Calculated properties

Bi2Se2Te in No. 119
functional: PBEsol
ΔEf: 0.0 eV per atom
lab value: Bi2Se2Te (R-3m): formation enthalpy -128 kJ/mol, or -0.265 eV/atom

ordered Ta0.5Nb0.5N in No. 156
functional: r2SCAN+rVV10
remark: doubtful: it includes the strain energy of another functional's geometry
ΔEf: -1.0 eV per atom

Pt6Mo2W in No. 12
functional: SCAN
remark: doubtful: it includes the strain energy of another functional's geometry
ΔEf: -0.5 eV per atom

ordered Cd0.75Hg0.25S0.25Te0.75 in No. 6
functional: PBEsol
ΔEf: -0.3 eV per atom

Sc2Se3 in No. 166
functional: PET-OMat-S+D3(BJ) (machine-learned potential)
ΔEf: -1.7 eV per atom

ordered In0.5Ga0.5Te in No. 187
functional: PBEsol+D3
remark: doubtful: it includes the strain energy of another functional's geometry
ΔEf: -0.3 eV per atom

MgZnNF in P3m1
functional: PBEsol
ΔEf: -1.1 eV per atom

Hf4NbC5 in I4/mmm
functional: MACE-MPA-0 (machine-learned potential)
ΔEf: -0.9 eV per atom

NiPtFe2 in No. 65
functional: r2SCAN
remark: doubtful: it includes the strain energy of another functional's geometry
ΔEf: -0.2 eV per atom

PtFe2MnGe2 in No. 156
functional: PBEsol
ΔEf: -0.1 eV per atom

GeZn2PAs in No. 99
functional: PET-OMat-S (machine-learned potential)
ΔEf: 0.1 eV per atom

PbSrSn2O6 in Pmm2
functional: MACE-MPA-0+D3(BJ) (machine-learned potential)
ΔEf: -2.1 eV per atom